| Compound | Space group | Theory | Remark | top zone-centre optical mode [1/cm] |
|---|---|---|---|---|
| Na2YAuI5Br | P1 | PET-OMat-S (machine-learned potential) | without LO-TO splitting | 184 |